First-principles data

When Fe₂CoNi (No. 8) (at 2.5 GPa) is calculated with PBEsol, the net magnetization is 1.8 μB per atom. When Fe2Co2Pd3Ni (P2/m) (+1.6% biaxial strain in the (001) plane, other dimensions held) is calculated with WC, the net magnetization is 1.4 μB per atom. When BaEu₂Ir₄Si₁₆ (No. 139) is calculated with PBE+U, the net magnetization is 0.6 μB per atom. We ran HSE06 on Li2FeTe2 (P-4m2) (spins ferromagnetic) and found that its net magnetization is 0.8 μB per atom.